Simulation summary

At the r²SCAN+rVV10 level, CaSnSe2 (calcium tin selenide) in #166 shows a theoretical density of 4.91 g cm⁻³, an energy relative to competing phases of 73 meV/atom and a cohesive energy per atom of 4.11 eV atom⁻¹.